When an O atom (bonded to 1 Ga and 2 Zn at 1.84 to 1.97 Å) in reduced-density amorphous InGaZnO$_{4}$ (ρ = 5.53 g cm⁻³) (defect-free, quenched sample 8) is calculated with DFT-r2SCAN (remark: such values missed their lab check; a learned potential made the glass), the oxygen-17 quadrupolar coupling C_Q is 5.44 MHz and the EFG asymmetry parameter η is 0.60.